First-principles data

Crystal	Space group	Functional	Result	measured
CoPd2PtSe6	R-3	PET-OMat-S (machine-learned potential)	K0 50 GPa	-
Ruddlesden-Popper SrSm2Al2O7	-	DFT (PBEsol)	length of lattice vector a 3.707 Å; length of lattice vector c 19.72 Å	a = 3.716, c = 19.876 Å (Ruddlesden-Popper n=2)
Mo5Al3	I4/mcm	EAM (force field)	elastic constant C44 66.99 GPa; isotropic Poisson ratio (VRH) 0.325; longitudinal sound velocity vl (polycrystalline) 6.387 km/s; S-wave velocity of the polycrystalline material 3.253 km/s; elastic Debye temperature θD 431.3 K	-
ordered Cs0.5Li0.5CuBr2	I222	EV93	CBM effective mass 0.58 m₀	-